Formula & Theory & Remark & ⟨Z*⟩ of Hf [e] & ⟨Z*⟩ of N [e] & ⟨Z*⟩ of O [e] & ⟨Z*⟩ of Si [e] \\
\hline
amorphous Hf$_{0.57}$Si$_{0.43}$O$_{1.66}$N$_{0.226}$ & r2SCAN+rVV10 & a learned potential made the glass & 4.72 & -2.50 & -2.18 & 3.47 \\